Computed values

1. trigonal Mg3As2: PET-OMAD-S (machine-learned potential) lowest optical phonon frequency at Γ (imaginary shown as negative) 109.0 cm-1
2. Rb2PdC2 (space group P-3m1), on the lattice of K2PdC2: LDA lowest optical phonon frequency at Γ (imaginary shown as negative) 47.34 cm-1, orientationally averaged electronic relative permittivity εr,∞ 5.492, static refractive index n(0) averaged over directions 2.344
3. ZrSnO4 (space group Pc): GGA-PBEsol volume per atom 11.7 Å³/atom
4. Ho2Co2Ag (space group P4/mbm): GGA-PBE volume per atom 18.8 Å³/atom